DFT results

We ran hybrid DFT (HSE06) on YSc3Zn8 [P3m1] and found that its density of states within about 0.4 eV of the Fermi level is 0.551 states/eV per atom. When a neutral P vacancy (site 7 of 7) in Ga8P7As [Cm] (32-atom cell) is calculated with DFT (r2SCAN), the mean outward shift of the defect site's first shell of neighbours is -0.156 Å and the largest shift of a host atom is 0.625 Å.